PBEsol predicts that BaEu4Mg [P4/mmm] has a density of states within about 0.2 eV of the Fermi level of 1.628 states/eV per atom, a spin polarisation near the Fermi level of 44.30 %, a shear modulus (Hill average) of 11.40 GPa, a Young's modulus (Hill average) of 27.69 GPa, an elastic constant C11 of 29.99 GPa and an elastic constant C12 of 5.66 GPa. r2SCAN+SOC gives Sr2IrGaN [P4/mmm] a density of states within about 0.2 eV of the Fermi level of 0.564 states/eV per atom. MS2 predicts that SrAuSb [P-6m2] has a density of states within about 0.2 eV of the Fermi level of 0.277 states/eV per atom and a mean Fermi velocity of 4.440 10⁵ m/s. r²SCAN gives VAu [P4/nmm] a density of states within about 0.2 eV of the Fermi level of 0.596 states/eV per atom, a mean Fermi velocity of 3.930 10⁵ m/s, a spin polarisation near the Fermi level of 28.04 % and a largest spin moment on one atom of 0.834 μB. r²SCAN gives RhAg4 [I4/m] (ε_[001] = +1.2%, uniaxial) a density of states within about 0.2 eV of the Fermi level of 0.415 states/eV per atom, an energy relative to the unstrained cell of 0.489 meV/atom and a uniaxial stress, positive in tension of 0.820 GPa. PBEsol gives ordered Hf0.5Zr0.5TaGe [I4mm] (ε_[110] = -0.5%, uniaxial) a density of states within about 0.2 eV of the Fermi level of 0.457 states/eV per atom, an energy relative to the unstrained cell of 0.440 meV/atom and a uniaxial stress, positive in tension of -1.705 GPa. PBEsol gives Ni2B (dinickel boride) [I4/mcm] (+2% equibiaxial strain in (001)) a density of states within about 0.2 eV of the Fermi level of 0.671 states/eV per atom, an energy relative to the unstrained cell of 10.21 meV/atom and a mean in-plane stress, positive in tension of 9.201 GPa. LDA predicts that TiNi2Cu [I-4m2] has a density of states within about 0.2 eV of the Fermi level of 0.351 states/eV per atom and a mean Fermi velocity of 4.326 10⁵ m/s.